DFT results

α-cristobalite SiO2(101) with 4.9 single silanols per nm², O atom (in C3H11HfO3Si; bonded to Si and Hf) of the adsorbed product of the step Hf-O-H* + SiMe3(NMe2) → Hf-O-SiMe3* + HNMe2 (earlier: HfCl4 binds at O-H and loses Cl as HCl, then H2O replaces the grafted group's Cl with OH, releasing HCl (three times)), coverage 0.61 per nm²
functional: PBEsol ΔSCF on r2SCAN+rVV10 geometries
remark: not checked against measurements; the product may have lower forms
O 1s binding energy shift relative to O bonded to 2 H in gas-phase H$_2$O: -3.27 eV

CH3 adsorbed on Ru(10-11)
functional: rev-vdW-DF2
remark: this method missed its lab check on binding energies
harmonic free energy of adsorption at 10 Pa and 200 °C: -1.45 eV
harmonic free energy of adsorption at 10 Pa and 300 °C: -1.20 eV
harmonic free energy of adsorption at 10 Pa and 400 °C: -0.96 eV

adsorbed AlCl₃ on bare Ta(110), coverage 0.81 per nm², reacted: split into Al (on Ta) and 3 × Cl (on Ta), 3 Al-Cl bonds opened
functional: rev-vdW-DF2
closest bonding distance of adsorbate Al to surface Ta: 2.65 Å

cubic Sc2O3 (space group Ia-3), interstitial Cu
functional: r2SCAN with HSE06 band edges
remark: a lower state may be missing; the guest may have taken a host atom's site; a charge may not be stable; less sure for a partly filled d or f shell; the host's gap may be too narrow
(+1/-1) defect level above the top of the valence band: 4.70 eV
(+1/-1) defect level below the bottom of the conduction band: 0.99 eV

TiN(100) (clean surface), reaction pyrrole → NC4H4* + H* (by N-H scission, with the H going to the surface's N), 1.16 nm² cell
functional: RPBE//r2SCAN+rVV10
remark: r2SCAN+rVV10 missed its lab check on barriers
energy barrier with respect to the adsorbed state: 0.69 eV
ΔE$_{TS}$ (vs. separated reactants): 0.94 eV

Rh on Ti's site in amorphous TiN, mean over sites
functional: RPBE on r2SCAN geometries
remark: not checked against measurements; a learned potential made the glass; sites were chosen for an easy hop of the host's atom
energy gained on bringing a Ti vacancy from far away to a neighbouring site: -0.26 eV
energy barrier for hopping into an adjacent Ti vacancy: 0.51 eV
E$_a$(vacancy hop) − E$_a$(Ti self-hop), from barrier difference minus vacancy binding: -0.48 eV

a-InGaZnO$_4$ slab with 6.9 surface OH per nm², reaction Hf(NMe2)4 → Hf(NMe2)3* + NMe2* (Hf(NMe2)4 = tetrakis(dimethylamido)hafnium), 1.16 nm² cell
functional: optB88-vdW//r2SCAN+rVV10
remark: r2SCAN+rVV10 missed its lab check on barriers; crowded by its periodic images; one patch of a glass that a learned potential made; the saddle may be that of another motion; the slab has a lower form
ΔE$_{TS}$ (vs. separated reactants): -1.93 eV

gas-phase dissociative ionization e⁻ + SiCl(OEt) → SiCl + OEt⁺ (rearranged) + 2 e⁻
functional: ωB97M-V//ωB97X-D3(BJ)
remark: not checked against measurements
0 K thermochemical limit for the reaction: 11.09 eV

gaseous ZrOI2, name: diiodooxozirconium
functional: B2GP-PLYP-D3(BJ)//ωB97X-D3(BJ)
remark: not checked against measurements; probably a little low, as the bonds to iodine come out too short
vertical electron affinity: 2.00 eV
anion vertical electron detachment energy (VEDE): 2.22 eV

NbRh3 (space group P63/mmc), (0001) top surface, current in that plane and perpendicular to [11-20], single crystal with fully diffuse surfaces
functional: r2SCAN + a Boltzmann size-effect model
remark: not checked against measurements; its bulk resistivity comes from a calculation that missed its lab check
ρ(295 K) of a square wire, w = h = 5 nm: 28.1 uOhm cm
ρ(295 K) of a square wire, w = h = 10 nm: 20.1 uOhm cm
ρ(295 K) of a square wire, w = h = 20 nm: 15.7 uOhm cm

gas-phase reaction Ti(iPr)4 → Ti(iPr)3 + iPr
functional: r2SCAN-D4//PBE0-D3(BJ)
bond dissociation enthalpy at 298 K: 228.9 kJ/mol

zinc- and zirconium-codoped wurtzite GaN, with 25% and 25% of cation sites occupied, respectively, stress-free, one quasi-random Ga24Zn12Zr12N48 cell
functional: HSE06 on r2SCAN+rVV10 geometries
remark: this method missed its lab check
calculated bandgap energy (counting any defect levels): 2.61 eV

2H-AlN, substitutional Mn on the Al site, charge -1, 5 unpaired electrons
functional: hybrid DFT (HSE06)
Mn self-force constant along the softest principal axis: 12.8 eV/Å²
Mn self-force constant in the principal direction of intermediate stiffness: 13.8 eV/Å²
on-site force constant of Mn along the stiffest direction: 13.8 eV/Å²

gaseous MoOCl(OEt)⁻, anion of: chloro(ethoxo)oxomolybdenum
functional: ωB97M-V//ωB97X-D3(BJ)
ground-state 2S + 1 value: 2

gas-phase dissociation CH2FCH=CH2⁺ → allyl + F⁺, parent molecule: 3-fluoropropene, allyl: allyl radical
functional: ωB97M-V//ωB97X-D3(BJ)
remark: not checked against measurements
dissociation energy D_0: 11.81 eV

m-HfO$_2$, substitutional Pd on the Hf site, in its lowest form at each charge
functional: DD-r2SCAN
remark: the supercell may bias an open shell's anisotropy; not checked against measurements
dΔE_f/dε for (001) in-plane biaxial strain (positive in tension), q = -1, ε$_F$ = 0 at the VBM: -42 meV/%
formation energy change per unit tensile strain under [100] uniaxial stress, q = -1, E$_F$ at the valence band maximum: -77 meV/%

Al-terminated C15 Al2Y(111) with a flat, clean surface, cut with its top layer 1.70 Å above the next (Y) layer, primitive surface cell
functional: DFT (r2SCAN)
remark: not checked against measurements
fraction of electrons undergoing interband reflection: 0.15

NiAl (space group Pm-3m), in biaxial tension in (100), equal strains in the plane, free along its normal
functional: DFT (r2SCAN)
Ni–Ni distance for the most elongated neighbor pair under 0% biaxial strain: 2.860 Å
Ni–Ni distance for the most elongated neighbor pair under 0.8% biaxial strain: 2.883 Å
Ni–Ni distance for the most elongated neighbor pair under 2% biaxial strain: 2.918 Å
Ni–Ni distance for the most elongated neighbor pair under 4% biaxial strain: 2.975 Å
Ni–Ni distance for the most elongated neighbor pair under 6% biaxial strain: 3.032 Å

chlorine-doped 2H-MoSe$_2$ (P63/mmc) at a doping level of 6.7×10²⁰ atoms/cm³ (2.08% Se-site substitution), bulk layered crystal, periodic array of neutral dopants, at the undoped r2SCAN+rVV10 lattice, no spin-orbit coupling
functional: r2SCAN on r2SCAN+rVV10 geometries
remark: not checked against measurements; the sampled k-points may miss some valleys
E$_F$ relative to the CB edge (undoped host, equal number of excess electrons, jellium countercharge): 0.133 eV

Cl substituting for Ti at the (113) twin boundary in C54 TiSi2, substituting on the most compressed Ti site, one solute atom per 0.72 nm², with a the shortest axis and c the longest
functional: DFT (r2SCAN)
remark: not checked against measurements; the solute relaxes over 1 Å off that site
solute segregation energy, referenced to a substitutional site in bulk TiSi$_2$ (negative values favour segregation): -1.01 eV

Ru(C$_3$H$_2$O$_4$)$_2$(H$_2$O)$_2$⁻ (aq), octahedral, doublet, ligand bound by 4 carboxyl O; ligand, in any protonation state: malonate
functional: B3LYP-D4/C-PCM with no outer waters
shortest Ru–O(carboxyl) bond length: 2.004 Å
longest bond distance between Ru and a carboxyl O of the ligand: 2.024 Å
ruthenium–water bond length: 2.120 Å

clean Si(100)-p(2×2) with buckled dimers, Zn atom (in CH3Zn; bonded to C, and to Si of the surface) of reacted ZnMe2 (split into CH3Zn (on Si) and CH3 (on Si)), coverage 0.85 per nm²
functional: PBEsol ΔSCF on r2SCAN+rVV10 geometries
remark: not checked against measurements; other products may be lower
core-level Zn 2p3/2 binding-energy shift (relative to Zn bonded to 2 C in gaseous ZnMe2): -1.40 eV

bare W(110), reaction Hf(NMe2)4 → C8H23HfN4* + H* (by C-H scission; Hf(NMe2)4 = tetrakis(dimethylamido)hafnium) at a full inhibitor layer of isopropanol (bound by iPrOH → C3H7O* + ½ H2; 4.0 per nm²), 1.48 nm² cell, gas at 10 Pa
functional: transition-state theory on rev-vdW-DF2//r2SCAN+rVV10
remark: not checked against measurements; assumes that the H is carried off; other bonds change too; with estimated vibrations
log10(r$_{net}$ / s⁻¹) per site at 150 °C, competing reactions neglected: -17.2
log10(r$_{net}$ / s⁻¹) per site at 250 °C, competing reactions neglected: -15.3
log10(r$_{net}$ / s⁻¹) per site at 350 °C, competing reactions neglected: -13.9

rutile TiO$_2$ with 2 Ti replaced by In and 2 interstitial lithium in a supercell of 8 formula units, lowest arrangement found, stress-free, space group C2, the ideal rutile cell's axes a ≤ b, single domain at 0 K and fixed strain
functional: DFT-PBEsol
remark: the same calculation in r2SCAN+rVV10 missed its lab check; the cell is polar, so this may be a frozen ferroelectric's response; undoped rutile TiO2 comes out much too soft
mean static dielectric constant ε$_0$: 61.9
static dielectric constant ε$_0$ in the a direction: 43.1
static relative permittivity along the b axis: 45.7
ε$_c$(0): 96.9

SiC adsorbed on the Ir(111) surface
functional: RPBE//rev-vdW-DF2
remark: the same calculation in rev-vdW-DF2 missed its lab check
formation energy E$_f$ with respect to gaseous CH$_4$, SiH$_4$ and H$_2$: 1.03 eV

N-terminated rock-salt TaN(111) / Al-terminated θ-CuAl2(110) junction, listed from the bottom up, matched at 7:3 surface cells, strained by up to 1.6%, each crystal's close-packed rows turned from the last one's by 17°
functional: DFT (r2SCAN)
remark: an idealized interface
area-normalized net Bader charge of the bottom TaN slab: -5.0 e/nm²
net Bader charge per unit area on the top CuAl$_2$: 5.0 e/nm²

the gas-phase reaction Al(NEt2)3 + H2O → Al(NEt2)2(OH) + HNEt2
functional: PBE0-D3(BJ)
transition-state imaginary wavenumber (magnitude): 402 cm^-1
transition-state O-H bond length (bond being broken): 1.079 Å
transition-state Al-N bond length (bond being broken): 1.906 Å
N-H distance of the forming bond at the TS: 1.555 Å
Al-O distance of the forming bond at the TS: 1.947 Å

gaseous NClBr2⁺, doublet, cation of: dibromochloroamine
functional: ωB97X-D3(BJ)
N–Cl distance: 1.640 Å
r(N-Br) (center to ligand): 1.806 Å
Br–N–Br interatomic angle: 121 deg
bond angle ∠(Br–N–Cl): 120 deg

gaseous AgCl(C2H4), name: chloro(ethylene)silver
functional: B2GP-PLYP-D3(BJ)//ωB97X-D3(BJ)
remark: not checked against measurements
vertical ionization energy: 9.48 eV
adiabatic ionisation potential (AIP): 9.41 eV
vertical electron affinity: 0.08 eV
adiabatic electron affinity (EA_a): 0.67 eV
anion vertical electron detachment energy (VEDE): 1.50 eV

near-interface N-Si2 dangling bond in the Si$_3$N$_4$/Si(001) system, 0.1 Å into the Si from interface 2, total charge 0, reaction: N• + H2 → N-H + H
functional: LC-ωPBE
remark: one path at one site in one model; the released atom ends up bonded, not free; not checked against measurements
forward barrier height: 0.22 eV

the reaction CHNH* → CNH* + H* on Si-terminated MnP-type RhSi(011) (axes b < a < c)
functional: rev-vdW-DF2
breaking C-H bond distance at the TS: 1.72 Å
imaginary frequency of the transition state (magnitude, rigid slab): 710 cm^-1
Q$_{ads}$^TS (Bader, net): -0.70 e
zero-point energy contribution to the forward activation barrier: -0.16 eV

surface-hydroxylated (0001) α-Al$_2$O$_3$ (areal density of bridging OH = 15.3 nm⁻²), F atom (bonded to C; one of 3 alike) of intact adsorbed CF3COOH, coverage 0.73 per nm²
functional: HSE06 ΔSCF on r2SCAN+rVV10 geometries
remark: not checked against measurements; partly dissociated, with a bond stretched by over 18%
F 1s core-level shift with respect to C-bound F in gaseous CF$_3$COOH: -1.94 eV